Computed values

LAK on r²SCAN geometries gives a Zn atom (bonded to 4 O; 3.18 Å from the defect) at interstitial H (charge -1; as H on metal; nearest metals Zn at 1.6 Å, Zn at 1.7 Å, Zn at 3.2 Å, Zn at 3.2 Å and Zn at 3.2 Å) in amorphous In-Zn mixed oxide with a molar In-to-Zn ratio of 1:2 (remark: such values missed their lab check; a learned potential made the glass; usually not the lowest form at this charge) a ⁶⁷Zn quadrupolar coupling constant C_Q of -18.9 MHz.